Task: estimate the PBEsol result for intermetallic Fe3Co3Ni [R3m, No. 160].
Answer: ΔEf 0.1 eV/atom

Task: estimate the r2SCAN+D3(BJ) result for an As atom occupying a Ta lattice site (site 2 of 2) in 6R-TaSe2 (site fraction 1/8).
Answer: D(E) averaged from about 0.4 eV below to about 0.4 eV above EF 0.331 states/eV per atom

Task: estimate the r2SCAN result for a (101) film of MoCr8 (about 8 Å thick ({310} on the underlying cubic axes)).
Answer: work function Φ 4.1 eV

Task: estimate the rev-vdW-DF2 result for a two-dimensional (2D) nanosheet of Zn2PbSrO2S2 [P3m1, No. 156] (1L).
Answer: cleavage energy Ecl 1.9 J m⁻²

Q: What does HSE06 give for the (110) surface of intermetallic Mg2YAg [F-43m, No. 216] (d_slab = 7.4 Å)?
A: The work function Φ is 3.6 eV.

Q: What does PBEsol give for a neutral O vacancy (site 1 of 2) in PbZrO3 [Imma] (30-atom cell, from the pure elements) (remark: doubtful: this method may have relaxed the cell to another structure than the given one)?
A: The formation energy E_f is 5.3 eV.

Q: What does PBEsol give for the (110) surface of La3AuGa2 [P4/mmm] (10.6 Å film)?
A: The E_surf is 0.9 J m⁻².

Q: What does r2SCAN+D3(BJ) give for Be substituting for B in Li2AlBS4 [I-4] (1 in 8) (remark: doubtful: the moment doesn't fit the electron count, so bands are partly filled on this k-mesh)?
A: The total spin magnetic moment of the cell is 0.750 μ_B and the largest on-site spin moment is 0.053 μ_B.

Task: estimate the r2SCAN result for Sc2Cr2CSi2 [C2/m] (remark: without LO-TO splitting).
Answer: ω_max(Γ) 759 1/cm

Q: What does GW (G0W0@r2SCAN) give for an Ag atom occupying a Zn lattice site in ZnGeO3 [Pnma, No. 62] (site fraction 1/8)?
A: The theoretical occupied-unoccupied gap is 2.139 eV.

Q: What does r2SCAN give for a Ga atom occupying a Sn lattice site in intermetallic Ca3Al4Sn2 [P31m, No. 157] (site fraction 1/6)?
A: The D(E) averaged from about 0.4 eV below to about 0.4 eV above EF is 0.308 states/eV per atom.

Task: estimate the r2SCAN result for the (10-10) surface of IrNi5 [P-62m] (7.5 Å film).
Answer: total magnetic moment per atom 0.8 μ_B/atom

Task: estimate the HSE06 result for a Sr atom occupying a La lattice site in lanthanum copper hafnium nitride (LaCuHf2N4) [Cmcm, No. 63] (site fraction 1/6) (remark: doubtful: it includes the strain energy of another functional's geometry).
Answer: substitution energy 2.6 eV

Task: estimate the r2SCAN result for the neutral P self-interstitial in ordered In0.75Ga0.25P [Pmm2, No. 25] (32-site supercell, all Δμ = 0 relative to the elemental phases).
Answer: formation energy E_f 2.9 eV

Task: estimate the MS-B86bl result for intermetallic U2CuAuSn2 [P-6m2, No. 187].
Answer: D(E) averaged from about 0.4 eV below to about 0.4 eV above EF 1.269 states/eV per atom, spin polarization around the Fermi energy 43.64 % and largest on-site spin moment 2.498 μ_B

Task: estimate the PBE0-1/3 result for an In atom occupying a Pb lattice site in PbBrI [Pnma, No. 62] (site fraction 1/8) (remark: doubtful).
Answer: theoretical widest gap in the density of states around EF 2.064 eV